First-principles data

- K2YHf2O2N3 (R-3m, no. 166), temperature: 300: HSE06 lattice thermal conductivity along the most conductive direction at 300 K from the Boltzmann transport equation with HSE06 13.70 W/(m·K), average isotopically pure lattice thermal conductivity at 300 K (BTE, HSE06) 10.10 W/(m·K), τ_4ph⁻¹/τ_tot⁻¹ for heat-carrying phonons at T = 300 K (HSE06, Boltzmann equation) 11.3 %, phonon MFP at 50% of cumulative κ_L at 300 K from the HSE06 Boltzmann transport equation 17.4 nm, 300 K lattice thermal conductivity (LTC) along a from the Peierls–Boltzmann equation using HSE06 13.70 W/(m·K), lattice thermal conductivity κ_b at 300 K from HSE06 BTE calculations 13.70 W/(m·K)
- ScAlN2 (Pmc2_1, no. 26): HSE06 lattice thermal conductivity along the most conductive direction at 300 K from the Boltzmann transport equation with HSE06 61.50 W/(m·K)
- BaGeAs2 (I-42d, no. 122), temperature: 300: HSE06+D3 (remark: k-mesh untested) lattice thermal conductivity along the most conductive direction at 300 K from the Boltzmann transport equation with HSE06 1.04 W/(m·K), average isotopically pure lattice thermal conductivity at 300 K (BTE, HSE06) 0.91 W/(m·K), 300 K lattice thermal conductivity (LTC) along a from the Peierls–Boltzmann equation using HSE06 1.04 W/(m·K), lattice thermal conductivity κ_b at 300 K from HSE06 BTE calculations 1.04 W/(m·K), c-axis lattice thermal conductivity at 300 K from the Boltzmann transport equation with HSE06 0.62 W/(m·K)
- CaB2O4 (Pbcn, no. 60), temperature: 300: HSE06 lattice thermal conductivity along the most conductive direction at 300 K from the Boltzmann transport equation with HSE06 7.90 W/(m·K), average isotopically pure lattice thermal conductivity at 300 K (BTE, HSE06) 4.24 W/(m·K), τ_4ph⁻¹/τ_tot⁻¹ for heat-carrying phonons at T = 300 K (HSE06, Boltzmann equation) 19.0 %, phonon MFP at 50% of cumulative κ_L at 300 K from the HSE06 Boltzmann transport equation 4.5 nm, 300 K lattice thermal conductivity (LTC) along a from the Peierls–Boltzmann equation using HSE06 2.20 W/(m·K), lattice thermal conductivity κ_b at 300 K from HSE06 BTE calculations 7.90 W/(m·K)
- CuAlO2 (P63/mmc): HSE06 lattice thermal conductivity along the most conductive direction at 300 K from the Boltzmann transport equation with HSE06 76.56 W/(m·K)
- BeGa2O4 (R-3): HSE06 lattice thermal conductivity along the most conductive direction at 300 K from the Boltzmann transport equation with HSE06 21.67 W/(m·K)
- La4Ag3AuTe8 (P1, no. 1), temperature: 300: HSE06 lattice thermal conductivity along the most conductive direction at 300 K from the Boltzmann transport equation with HSE06 0.49 W/(m·K), average isotopically pure lattice thermal conductivity at 300 K (BTE, HSE06) 0.41 W/(m·K), τ_4ph⁻¹/τ_tot⁻¹ for heat-carrying phonons at T = 300 K (HSE06, Boltzmann equation) 23.2 %, phonon MFP at 50% of cumulative κ_L at 300 K from the HSE06 Boltzmann transport equation 4.8 nm, 300 K lattice thermal conductivity (LTC) along a from the Peierls–Boltzmann equation using HSE06 0.34 W/(m·K), lattice thermal conductivity κ_b at 300 K from HSE06 BTE calculations 0.49 W/(m·K)
- SrCu2O2 (I4_1/amd, no. 141), temperature: 300: HSE06 lattice thermal conductivity along the most conductive direction at 300 K from the Boltzmann transport equation with HSE06 2.55 W/(m·K), average isotopically pure lattice thermal conductivity at 300 K (BTE, HSE06) 2.39 W/(m·K), τ_4ph⁻¹/τ_tot⁻¹ for heat-carrying phonons at T = 300 K (HSE06, Boltzmann equation) 19.7 %, phonon MFP at 50% of cumulative κ_L at 300 K from the HSE06 Boltzmann transport equation 11.1 nm, 300 K lattice thermal conductivity (LTC) along a from the Peierls–Boltzmann equation using HSE06 2.30 W/(m·K), lattice thermal conductivity κ_b at 300 K from HSE06 BTE calculations 2.30 W/(m·K)
- SnSi (F-43m), temperature: 300: HSE06 lattice thermal conductivity along the most conductive direction at 300 K from the Boltzmann transport equation with HSE06 88.12 W/(m·K), average isotopically pure lattice thermal conductivity at 300 K (BTE, HSE06) 116.07 W/(m·K), τ_4ph⁻¹/τ_tot⁻¹ for heat-carrying phonons at T = 300 K (HSE06, Boltzmann equation) 16.2 %, phonon MFP at 50% of cumulative κ_L at 300 K from the HSE06 Boltzmann transport equation 806.2 nm, 300 K lattice thermal conductivity (LTC) along a from the Peierls–Boltzmann equation using HSE06 88.12 W/(m·K), lattice thermal conductivity κ_b at 300 K from HSE06 BTE calculations 88.12 W/(m·K)
- chalcopyrite CuInSe2 (I-42d, no. 122), temperature: 300: HSE06 lattice thermal conductivity along the most conductive direction at 300 K from the Boltzmann transport equation with HSE06 7.21 W/(m·K), average isotopically pure lattice thermal conductivity at 300 K (BTE, HSE06) 6.79 W/(m·K), Γ_4ph/Γ_total of heat-carrying phonons (HSE06, 300 K) 21 %, phonon MFP at 50% of cumulative κ_L at 300 K from the HSE06 Boltzmann transport equation 287.9 nm, 300 K lattice thermal conductivity (LTC) along a from the Peierls–Boltzmann equation using HSE06 6.52 W/(m·K), lattice thermal conductivity κ_b at 300 K from HSE06 BTE calculations 6.52 W/(m·K) [expt.: thermal conductivity 0.086 W/(cm K) (chalcopyrite)]
- NiPdO2 (Pmmm, no. 47), temperature: 300: HSE06 lattice thermal conductivity along the most conductive direction at 300 K from the Boltzmann transport equation with HSE06 132.22 W/(m·K), average isotopically pure lattice thermal conductivity at 300 K (BTE, HSE06) 141.33 W/(m·K), τ_4ph⁻¹/τ_tot⁻¹ for heat-carrying phonons at T = 300 K (HSE06, Boltzmann equation) 4.4 %, phonon MFP at 50% of cumulative κ_L at 300 K from the HSE06 Boltzmann transport equation 191.5 nm, 300 K lattice thermal conductivity (LTC) along a from the Peierls–Boltzmann equation using HSE06 132.22 W/(m·K), lattice thermal conductivity κ_b at 300 K from HSE06 BTE calculations 130.59 W/(m·K)
- TiGe7O16 (P2, no. 3): HSE06 lattice thermal conductivity along the most conductive direction at 300 K from the Boltzmann transport equation with HSE06 21.12 W/(m·K)
- B3 ZnO, temperature: 300: HSE06 lattice thermal conductivity along the most conductive direction at 300 K from the Boltzmann transport equation with HSE06 59.62 W/(m·K), average isotopically pure lattice thermal conductivity at 300 K (BTE, HSE06) 66.90 W/(m·K), τ_4ph⁻¹/τ_tot⁻¹ for heat-carrying phonons at T = 300 K (HSE06, Boltzmann equation) 11.6 %, phonon MFP at 50% of cumulative κ_L at 300 K from the HSE06 Boltzmann transport equation 152.3 nm, 300 K lattice thermal conductivity (LTC) along a from the Peierls–Boltzmann equation using HSE06 59.62 W/(m·K), lattice thermal conductivity κ_b at 300 K from HSE06 BTE calculations 59.62 W/(m·K) [expt.: ZnO (wurtzite, P63mc): thermal conductivity 60 W/(m K) (in the basal plane)]
- NiMnO2 (R-3m), temperature: 300, grain: 20: HSE06 (remark: without scattering by spins) lattice thermal conductivity along the most conductive direction at 300 K from the Boltzmann transport equation with HSE06 17.90 W/(m·K), average isotopically pure lattice thermal conductivity at 300 K (BTE, HSE06) 16.66 W/(m·K), 300 K lattice thermal conductivity (LTC) along a from the Peierls–Boltzmann equation using HSE06 15.78 W/(m·K), lattice thermal conductivity κ_b at 300 K from HSE06 BTE calculations 15.78 W/(m·K), c-axis lattice thermal conductivity at 300 K from the Boltzmann transport equation with HSE06 17.90 W/(m·K)
- ZrTiRu2Rh2Al2 (R3m, no. 160), temperature: 300: HSE06 lattice thermal conductivity along the most conductive direction at 300 K from the Boltzmann transport equation with HSE06 24.09 W/(m·K), average isotopically pure lattice thermal conductivity at 300 K (BTE, HSE06) 26.20 W/(m·K), τ_4ph⁻¹/τ_tot⁻¹ for heat-carrying phonons at T = 300 K (HSE06, Boltzmann equation) 3.0 %, phonon MFP at 50% of cumulative κ_L at 300 K from the HSE06 Boltzmann transport equation 55.0 nm, 300 K lattice thermal conductivity (LTC) along a from the Peierls–Boltzmann equation using HSE06 24.09 W/(m·K), lattice thermal conductivity κ_b at 300 K from HSE06 BTE calculations 24.09 W/(m·K)
- Tl2Zn3Te4 (C2/c, no. 15), temperature: 300: HSE06 lattice thermal conductivity along the most conductive direction at 300 K from the Boltzmann transport equation with HSE06 0.52 W/(m·K), average isotopically pure lattice thermal conductivity at 300 K (BTE, HSE06) 0.47 W/(m·K), τ_4ph⁻¹/τ_tot⁻¹ for heat-carrying phonons at T = 300 K (HSE06, Boltzmann equation) 19.9 %, phonon MFP at 50% of cumulative κ_L at 300 K from the HSE06 Boltzmann transport equation 23.0 nm, 300 K lattice thermal conductivity (LTC) along a from the Peierls–Boltzmann equation using HSE06 0.44 W/(m·K), lattice thermal conductivity κ_b at 300 K from HSE06 BTE calculations 0.43 W/(m·K)
- SmBiAl2Mo2O12 (P2_1, no. 4), temperature: 300: HSE06 lattice thermal conductivity along the most conductive direction at 300 K from the Boltzmann transport equation with HSE06 2.68 W/(m·K), average isotopically pure lattice thermal conductivity at 300 K (BTE, HSE06) 2.34 W/(m·K), τ_4ph⁻¹/τ_tot⁻¹ for heat-carrying phonons at T = 300 K (HSE06, Boltzmann equation) 12.1 %, phonon MFP at 50% of cumulative κ_L at 300 K from the HSE06 Boltzmann transport equation 11.1 nm, 300 K lattice thermal conductivity (LTC) along a from the Peierls–Boltzmann equation using HSE06 2.55 W/(m·K), lattice thermal conductivity κ_b at 300 K from HSE06 BTE calculations 2.68 W/(m·K)
- double perovskite Ba2ScSbO6, temperature: 300: HSE06 lattice thermal conductivity along the most conductive direction at 300 K from the Boltzmann transport equation with HSE06 8.31 W/(m·K), average isotopically pure lattice thermal conductivity at 300 K (BTE, HSE06) 8.35 W/(m·K), τ_4ph⁻¹/τ_tot⁻¹ for heat-carrying phonons at T = 300 K (HSE06, Boltzmann equation) 7.9 %, phonon MFP at 50% of cumulative κ_L at 300 K from the HSE06 Boltzmann transport equation 54.5 nm, 300 K lattice thermal conductivity (LTC) along a from the Peierls–Boltzmann equation using HSE06 8.31 W/(m·K), lattice thermal conductivity κ_b at 300 K from HSE06 BTE calculations 8.31 W/(m·K)
- Tl8Al6Si6O24ClF (P23, no. 195), temperature: 300: HSE06 lattice thermal conductivity along the most conductive direction at 300 K from the Boltzmann transport equation with HSE06 1.18 W/(m·K), average isotopically pure lattice thermal conductivity at 300 K (BTE, HSE06) 1.18 W/(m·K), τ_4ph⁻¹/τ_tot⁻¹ for heat-carrying phonons at T = 300 K (HSE06, Boltzmann equation) 14.8 %, phonon MFP at 50% of cumulative κ_L at 300 K from the HSE06 Boltzmann transport equation 1.8 nm, 300 K lattice thermal conductivity (LTC) along a from the Peierls–Boltzmann equation using HSE06 1.18 W/(m·K), lattice thermal conductivity κ_b at 300 K from HSE06 BTE calculations 1.18 W/(m·K)
- 4H-ZnS, temperature: 300: HSE06 lattice thermal conductivity along the most conductive direction at 300 K from the Boltzmann transport equation with HSE06 30.91 W/(m·K), average isotopically pure lattice thermal conductivity at 300 K (BTE, HSE06) 32.85 W/(m·K), τ_4ph⁻¹/τ_tot⁻¹ for heat-carrying phonons at T = 300 K (HSE06, Boltzmann equation) 16.7 %, phonon MFP at 50% of cumulative κ_L at 300 K from the HSE06 Boltzmann transport equation 348.4 nm, 300 K lattice thermal conductivity (LTC) along a from the Peierls–Boltzmann equation using HSE06 30.91 W/(m·K), lattice thermal conductivity κ_b at 300 K from HSE06 BTE calculations 30.91 W/(m·K) [expt.: ZnS (wurtzite, P63mc): thermal conductivity 27 W/(m K) (in the basal plane)]
- RbGaSi7P2 (P2_1/m, no. 11), temperature: 300: HSE06 lattice thermal conductivity along the most conductive direction at 300 K from the Boltzmann transport equation with HSE06 14.79 W/(m·K), average isotopically pure lattice thermal conductivity at 300 K (BTE, HSE06) 9.52 W/(m·K), τ_4ph⁻¹/τ_tot⁻¹ for heat-carrying phonons at T = 300 K (HSE06, Boltzmann equation) 7.6 %, phonon MFP at 50% of cumulative κ_L at 300 K from the HSE06 Boltzmann transport equation 26.8 nm, 300 K lattice thermal conductivity (LTC) along a from the Peierls–Boltzmann equation using HSE06 10.62 W/(m·K), lattice thermal conductivity κ_b at 300 K from HSE06 BTE calculations 14.79 W/(m·K)
- Be2Nb2O7 (P-1, no. 2), temperature: 300: HSE06 lattice thermal conductivity along the most conductive direction at 300 K from the Boltzmann transport equation with HSE06 11.16 W/(m·K), average isotopically pure lattice thermal conductivity at 300 K (BTE, HSE06) 9.90 W/(m·K), τ_4ph⁻¹/τ_tot⁻¹ for heat-carrying phonons at T = 300 K (HSE06, Boltzmann equation) 8.7 %, phonon MFP at 50% of cumulative κ_L at 300 K from the HSE06 Boltzmann transport equation 51.8 nm, 300 K lattice thermal conductivity (LTC) along a from the Peierls–Boltzmann equation using HSE06 9.41 W/(m·K), lattice thermal conductivity κ_b at 300 K from HSE06 BTE calculations 10.77 W/(m·K)
- Be4SeO7 (F-43m), temperature: 300: HSE06 lattice thermal conductivity along the most conductive direction at 300 K from the Boltzmann transport equation with HSE06 61.73 W/(m·K), average isotopically pure lattice thermal conductivity at 300 K (BTE, HSE06) 63.72 W/(m·K), τ_4ph⁻¹/τ_tot⁻¹ for heat-carrying phonons at T = 300 K (HSE06, Boltzmann equation) 3.1 %, phonon MFP at 50% of cumulative κ_L at 300 K from the HSE06 Boltzmann transport equation 143.2 nm, 300 K lattice thermal conductivity (LTC) along a from the Peierls–Boltzmann equation using HSE06 61.73 W/(m·K), lattice thermal conductivity κ_b at 300 K from HSE06 BTE calculations 61.73 W/(m·K)
- c-BN, temperature: 300, grain: 20: HSE06 lattice thermal conductivity along the most conductive direction at 300 K from the Boltzmann transport equation with HSE06 971.28 W/(m·K), average isotopically pure lattice thermal conductivity at 300 K (BTE, HSE06) 2142.22 W/(m·K), τ_4ph⁻¹/τ_tot⁻¹ for heat-carrying phonons at T = 300 K (HSE06, Boltzmann equation) 0.5 %, phonon MFP at 50% of cumulative κ_L at 300 K from the HSE06 Boltzmann transport equation 383.3 nm, 300 K lattice thermal conductivity (LTC) along a from the Peierls–Boltzmann equation using HSE06 971.28 W/(m·K), lattice thermal conductivity κ_b at 300 K from HSE06 BTE calculations 971.28 W/(m·K) [expt.: thermal conductivity 7.4 W/(cm K) (zincblende)]
- ilmenite-type ZnSnO3 (R-3, no. 148): HSE06 lattice thermal conductivity along the most conductive direction at 300 K from the Boltzmann transport equation with HSE06 7.26 W/(m·K)
- Cs2BiSb (P2_1/c, no. 14): HSE06 lattice thermal conductivity along the most conductive direction at 300 K from the Boltzmann transport equation with HSE06 0.40 W/(m·K)
- LiVS2 (P6_3/mmc, no. 194), temperature: 300: HSE06 (remark: without scattering by spins) lattice thermal conductivity along the most conductive direction at 300 K from the Boltzmann transport equation with HSE06 12.24 W/(m·K), average isotopically pure lattice thermal conductivity at 300 K (BTE, HSE06) 9.13 W/(m·K), 300 K lattice thermal conductivity (LTC) along a from the Peierls–Boltzmann equation using HSE06 12.24 W/(m·K), lattice thermal conductivity κ_b at 300 K from HSE06 BTE calculations 12.24 W/(m·K), c-axis lattice thermal conductivity at 300 K from the Boltzmann transport equation with HSE06 2.56 W/(m·K)
- GeSi (R-3m, no. 166), temperature: 300: HSE06 lattice thermal conductivity along the most conductive direction at 300 K from the Boltzmann transport equation with HSE06 94.85 W/(m·K), average isotopically pure lattice thermal conductivity at 300 K (BTE, HSE06) 107.33 W/(m·K), τ_4ph⁻¹/τ_tot⁻¹ for heat-carrying phonons at T = 300 K (HSE06, Boltzmann equation) 6.5 %, phonon MFP at 50% of cumulative κ_L at 300 K from the HSE06 Boltzmann transport equation 1143.2 nm, 300 K lattice thermal conductivity (LTC) along a from the Peierls–Boltzmann equation using HSE06 94.85 W/(m·K), lattice thermal conductivity κ_b at 300 K from HSE06 BTE calculations 94.85 W/(m·K)
- columbite-type MgV2O6, temperature: 300: HSE06 lattice thermal conductivity along the most conductive direction at 300 K from the Boltzmann transport equation with HSE06 5.26 W/(m·K), average isotopically pure lattice thermal conductivity at 300 K (BTE, HSE06) 3.79 W/(m·K), τ_4ph⁻¹/τ_tot⁻¹ for heat-carrying phonons at T = 300 K (HSE06, Boltzmann equation) 6.8 %, phonon MFP at 50% of cumulative κ_L at 300 K from the HSE06 Boltzmann transport equation 11.0 nm, 300 K lattice thermal conductivity (LTC) along a from the Peierls–Boltzmann equation using HSE06 3.14 W/(m·K), lattice thermal conductivity κ_b at 300 K from HSE06 BTE calculations 2.84 W/(m·K)
- ScHO (Pnma): HSE06 lattice thermal conductivity along the most conductive direction at 300 K from the Boltzmann transport equation with HSE06 9.87 W/(m·K)
- CaNiCo2O6 (C2/m, no. 12), temperature: 300: HSE06 lattice thermal conductivity along the most conductive direction at 300 K from the Boltzmann transport equation with HSE06 52.75 W/(m·K), average isotopically pure lattice thermal conductivity at 300 K (BTE, HSE06) 36.43 W/(m·K), τ_4ph⁻¹/τ_tot⁻¹ for heat-carrying phonons at T = 300 K (HSE06, Boltzmann equation) 6.0 %, phonon MFP at 50% of cumulative κ_L at 300 K from the HSE06 Boltzmann transport equation 41.3 nm, 300 K lattice thermal conductivity (LTC) along a from the Peierls–Boltzmann equation using HSE06 52.74 W/(m·K), lattice thermal conductivity κ_b at 300 K from HSE06 BTE calculations 45.05 W/(m·K)
- Ni(ClO3)2 (P2_1, no. 4), temperature: 300: HSE06 (remark: without scattering by spins) lattice thermal conductivity along the most conductive direction at 300 K from the Boltzmann transport equation with HSE06 1.11 W/(m·K), average isotopically pure lattice thermal conductivity at 300 K (BTE, HSE06) 0.84 W/(m·K), 300 K lattice thermal conductivity (LTC) along a from the Peierls–Boltzmann equation using HSE06 1.05 W/(m·K), lattice thermal conductivity κ_b at 300 K from HSE06 BTE calculations 0.46 W/(m·K), c-axis lattice thermal conductivity at 300 K from the Boltzmann transport equation with HSE06 1.01 W/(m·K)